When the gas-phase dissociative ionization e⁻ + RuI2(CO)3 → RuI(CO)3 + I⁺ + 2 e⁻ is calculated with B2GP-PLYP-D3(BJ)//ωB97X-D3(BJ) (remark: not checked against measurements; includes a large, rough spin-orbit shift), the thermochemical threshold at 0 K is 12.44 eV.
We ran B2GP-PLYP-D3(BJ)//ωB97X-D3(BJ) on the gas-phase dissociative ionization e⁻ + InCl2(OEt) → InCl2⁺ + OEt + 2 e⁻ (remark: not checked against measurements; a structure keeps a stray imaginary mode) and found that its thermochemical threshold at 0 K is 11.05 eV.
When the gas-phase dissociative electron attachment e⁻ + AlMe(PH3) → Al(PH3)⁻ + CH3 is calculated with r²SCAN-D4//ωB97X-D3(BJ) (remark: not checked against measurements), the thermochemical threshold at 0 K is 1.81 eV.
When the gas-phase dissociative electron attachment e⁻ + SiHCl → SiCl⁻ + H is calculated with B2GP-PLYP-D3(BJ)//ωB97X-D3(BJ) (remark: not checked against measurements), the thermochemical threshold at 0 K is 1.84 eV.
When the gas-phase dissociative ionization e⁻ + MoO2Cl2(py) → MoO2Cl2⁺ + pyridine + 2 e⁻ (py: pyridine) is calculated with PBE0-D3(BJ)//ωB97X-D3(BJ) (remark: not checked against measurements), the thermochemical threshold at 0 K is 12.26 eV.
We ran ωB97M-V//ωB97X-D3(BJ) on the gas-phase dissociative ionization e⁻ + C2H5Cl → CH3CHCl + H⁺ + 2 e⁻ (parent molecule: chloroethane) and found that its thermochemical threshold at 0 K is 17.55 eV.
We ran r²SCAN-D4//ωB97X-D3(BJ) on the gas-phase dissociative electron attachment e⁻ + SnH3(NHMe) → SnH2(NHMe)⁻ + H (remark: not checked against measurements) and found that its thermochemical threshold at 0 K is 1.13 eV.
When HfBr⁺ formation from gas-phase HfClBr (e⁻ + HfClBr → HfBr⁺ + Cl + 2e⁻) is calculated with B2GP-PLYP-D3(BJ)//ωB97X-D3(BJ) (remark: not checked against measurements), the thermochemical threshold at 0 K is 12.17 eV.
When the reaction TiO(OH)₂(g) + e⁻ → Ti(OH)₂(g) + O⁻(g) is calculated with B2GP-PLYP-D3(BJ)//ωB97X-D3(BJ) (remark: not checked against measurements), the thermochemical threshold at 0 K is 5.63 eV.
When dissociative electron capture by gaseous W(OH)₂ to form the W(OH)⁻ anion and neutral OH is calculated with B2GP-PLYP-D3(BJ)//ωB97X-D3(BJ) (remark: not checked against measurements; a ground state's spin is unsure), the thermochemical threshold at 0 K is 4.73 eV.
We ran B2GP-PLYP-D3(BJ)//ωB97X-D3(BJ) on the reaction SnFCl₂(g) + e⁻ → SnCl₂⁻(g) + F(g) (remark: not checked against measurements) and found that its thermochemical threshold at 0 K is 1.21 eV.
We ran CCSD(T)//ωB97X-D3(BJ) on the reaction TeI₂(g) + e⁻ → TeI(g) + I⁻(g) (remark: not checked against measurements) and found that its thermochemical threshold at 0 K is -1.49 eV.
When the reaction RuClBr₂(g) + e⁻ → RuClBr⁻(g) + Br(g) is calculated with CCSD(T)//ωB97X-D3(BJ) (remark: not checked against measurements), the thermochemical threshold at 0 K is -0.81 eV.
We ran PBE0-D3(BJ)//ωB97X-D3(BJ) on the gas-phase dissociative ionization e⁻ + WO2(NMe2)2 → WO(NMe2)2⁺ + O + 2 e⁻ (remark: not checked against measurements) and found that its thermochemical threshold at 0 K is 13.35 eV.
We ran B2GP-PLYP-D3(BJ)//ωB97X-D3(BJ) on the gas-phase dissociative ionization e⁻ + HfCl(OEt) → HfCl + OEt⁺ (rearranged) + 2 e⁻ (remark: not checked against measurements; the spin-orbit correction may lower a closed shell slightly too much; spin-contaminated) and found that its thermochemical threshold at 0 K is 11.81 eV.
When the gas-phase dissociative electron attachment e⁻ + RuCp(SiH3)(CO)2 → RuCp(CO)2⁻ + SiH3 is calculated with B2GP-PLYP-D3(BJ)//ωB97X-D3(BJ) (remark: not checked against measurements), the thermochemical threshold at 0 K is 1.19 eV.